First-principles data

1. cesium lithium nickel bromide Cs<sub>2</sub>LiNiBr<sub>6</sub> (P-3m1): r2SCAN+U+rVV10 energy of formation -1.36 eV per atom
2. AcAl<sub>2</sub> intermetallic (P6/mmm): r2SCAN energy of formation -0.47 eV per atom
3. hafnium tantalum antimonide HfTa<sub>2</sub>Sb (Cmcm): r2SCAN energy of formation -0.32 eV per atom
4. Hf<sub>2</sub>CoIr intermetallic (Fm-3m): r2SCAN energy of formation -0.74 eV per atom
5. LaSb2P (Pm): r2SCAN+rVV10 energy of formation -0.85 eV per atom
6. SrLa(BO<sub>3</sub>)<sub>2</sub> (C2/c): r2SCAN energy of formation -2.91 eV per atom
7. yttrium indium neptunium telluride Y<sub>2</sub>In<sub>3</sub>NpTe<sub>6</sub> (C2/m): r2SCAN+rVV10 energy of formation -1.07 eV per atom
8. KBe<sub>4</sub>SbO<sub>7</sub> (P6<sub>3</sub>mc): r2SCAN energy of formation -2.54 eV per atom
9. ordered Am<sub>2</sub>Zr<sub>1.5</sub>Ti<sub>0.5</sub>O<sub>7</sub> (R-3m): r2SCAN energy of formation -3.50 eV per atom
10. LaHS (P6<sub>3</sub>/mmc): r2SCAN energy of formation -1.85 eV per atom
11. barium rhodium oxide Ba<sub>2</sub>RhO<sub>4</sub> (I4/mmm): r2SCAN energy of formation -2.15 eV per atom
12. lanthanum molybdenum nitride LaMoN<sub>3</sub> (C2/c): r2SCAN energy of formation -1.10 eV per atom
13. Nb<sub>4</sub>Rh<sub>5</sub>Ga intermetallic (Pmmm): r2SCAN energy of formation -0.49 eV per atom
14. V<sub>5</sub>Mo<sub>2</sub>Ir intermetallic (I4/mmm): r2SCAN energy of formation -0.33 eV per atom
15. Yb3PbO (Pm-3m): r2SCAN energy of formation -1.71 eV per atom
16. Ba4Mn3ScO12 (R-3m): r2SCAN+U energy of formation -2.72 eV per atom
17. ScFeRh2 (P4/mmm): r2SCAN energy of formation -0.62 eV per atom
18. sodium thallium manganese iodide Na<sub>3</sub>Tl<sub>3</sub>MnI<sub>8</sub> (R-3m): r2SCAN+U+rVV10 energy of formation -1.01 eV per atom
19. NaN<sub>2</sub>HO<sub>6</sub> (C2/c): r2SCAN energy of formation -0.70 eV per atom
20. strontium calcium neptunium oxide Sr<sub>2</sub>CaNpO<sub>6</sub> (P2<sub>1</sub>/c): r2SCAN+U energy of formation -3.30 eV per atom
21. Zr<sub>6</sub>MnFe intermetallic (Amm2): r2SCAN energy of formation 0.02 eV per atom
22. Br₅KZn₂ (#11): r2SCAN+rVV10 energy of formation -1.23 eV per atom
23. NaZnSbS<sub>3</sub> (P2<sub>1</sub>/m): r2SCAN+rVV10 energy of formation -0.77 eV per atom
24. CuScOS (P4/nmm): r2SCAN energy of formation -2.09 eV per atom
25. gallium titanium vanadium sulfide GaTi<sub>2</sub>V<sub>2</sub>S<sub>8</sub> (Imm2): r2SCAN energy of formation -1.33 eV per atom
26. potassium copper chloride K<sub>3</sub>CuCl<sub>5</sub> (Ibam): r2SCAN+rVV10 energy of formation -1.78 eV per atom
27. Mn2TaGe (I4/mmm): r2SCAN energy of formation -0.08 eV per atom
28. HfPd<sub>5</sub>Cu<sub>2</sub> intermetallic (I4/mmm): r2SCAN energy of formation -0.51 eV per atom
29. ordered BiTeBr<sub>0.5</sub>Cl<sub>0.5</sub> (P3m1): r2SCAN+rVV10 energy of formation -0.63 eV per atom
30. Mg<sub>5</sub>Ag<sub>6</sub>Sn intermetallic (Cmmm): r2SCAN energy of formation -0.17 eV per atom
31. GdSe₆Tl₉ (#87): r2SCAN+rVV10 energy of formation -0.70 eV per atom
32. La<sub>4</sub>PdPt<sub>3</sub> intermetallic (Pmm2): r2SCAN energy of formation -1.17 eV per atom